First-principles data

LDA run on orthorhombic GeZr in No. 63 finished: volume per atom = 17.8 A^3/atom
r2SCAN run on tetragonal NiRu2Y3 in No. 123, biaxially strained by +1% in the (110) plane finished: strain component in the direction normal to (110) = -0.889 %
LDA run on triclinic AsZn in No. 2, keeping the ZnP lattice finished: DOS near EF (about ±0.2 eV) = 0.051 states/eV per atom
PET-MAD-S 1.6 (machine-learned potential) run on orthorhombic Al5RuTi2 in No. 65 finished: enthalpy of formation = -0.50 eV atom⁻¹
PET-OMAD-S (machine-learned potential) run on Ru3Cu in Pmmm (remark: without LO-TO splitting) finished: maximum zone-center phonon frequency (no LO-TO splitting) = 242 cm-1
MACE-MPA-0 (machine-learned potential) run on monoclinic Al3As2InN2 in No. 8 (remark: doubtful: it relaxed to a cell whose proportions differ from the given one's by over 8%) finished: enthalpy of formation = -0.47 eV atom⁻¹
r2SCAN+D3(BJ)-ATM run on monoclinic Al2Mo3Nb2Ta in No. 5 finished: DOS near EF (about ±0.2 eV) = 0.884 states/eV per atom
HSE06 run on monoclinic Cd2PbSe4Zn in No. 6, biaxially strained by -2.4% in the (001) plane finished: lowest zone-centre optic mode frequency (negative when imaginary) = 21.65 cm-1